DFT results

1. Fe2Ni(001) slab (#62), 11.3 Å slab: r²SCAN net moment 2.15 μB/atom